Simulation summary

1. thermal ALD of HfN on Hf/N-terminated HfN(100) from HfF4, then N2H4, doses: 10 Pa for 2 s then 100 Pa for 10 s, with 5 s purges: a mean-field microkinetic model on rev-vdW-DF2 (worse than guessing on published processes) (remark: this model missed its lab check; the model lacks some of a nitride's states, so a lack of growth may be false; saturation is unsure, as dense layers rebuild the surface; no growth of HfN; that may be false, as this functional puts deposition too far uphill) net Hf GPC at 300 °C 0.00 atoms/nm², net N GPC at 300 °C 0.00 atoms/nm², net Hf GPC at 400 °C 0.00 atoms/nm², net N GPC at 400 °C 0.00 atoms/nm²
2. thermal ALD of HfSi on Si-terminated HfSi(210) (axes b < c < a) from Hf(CH3)2Cp2, then SiCl4, then H2, doses: 10 Pa for 2 s then 100 Pa for 10 s then 100 Pa for 10 s, with 5 s purges: a mean-field microkinetic model on r2SCAN+rVV10//rev-vdW-DF2 (worse than guessing on published processes) (remark: this model missed its lab check; the model has no sink for the precursor's carbon, so any that stays limits growth; some by-products' volatility is assumed; no growth of HfSi, with solid HfC favoured; that may be false, as this functional puts deposition too far uphill) net Hf GPC at 100 °C 0.00 atoms/nm², net Si GPC at 100 °C 0.00 atoms/nm², net Hf GPC at 200 °C 0.00 atoms/nm², net Si GPC at 200 °C 0.00 atoms/nm², net Hf GPC at 300 °C 0.00 atoms/nm², net Si GPC at 300 °C 0.00 atoms/nm²